First-principles data

At the r²SCAN level, H at the Σ5 (310)[001] symmetric tilt grain boundary in fcc Rh (interstitial solute, N/A = 4.38 nm⁻²) shows a closest H-Rh approach of 1.85 Å, a net atomic charge of the H solute from Bader analysis of -0.13 e and an increase in normal expansion over the pure, solute-free grain boundary of 0.09 Å.